Calculated properties

We ran transition-state theory on optB88-vdW//r²SCAN+rVV10 (no better than guessing on published processes) on the initial uptake of bis(tert-butylimido)bis(dimethylamido)molybdenum with no inhibitor on bare Mo(110) versus β-Si3N4(0001) with 6.0 OH and 6.0 NH per nm² (precursor at 10 Pa) (remark: r2SCAN+rVV10 missed its lab check on sticking probabilities; first steps on ideal surfaces, not a film's selectivity; the slab has a lower form; this approach missed its lab check on selectivity; uptake on Mo(110) may be too high) and found that its log₁₀(r(Mo(110))/r(hydroxylated Si3N4)), T = 150 °C is 0.0, its log₁₀(r(Mo(110))/r(hydroxylated Si3N4)), T = 250 °C is 0.0 and its log₁₀(r(Mo(110))/r(hydroxylated Si3N4)), T = 350 °C is 0.1.